1. Hg1 Pb1 Te2 in R3m, No. 160, ultrathin sheet, layer count 2: r²SCAN+D3(BJ) directionally averaged hole effective mass (harmonic mean) 0.741 m_e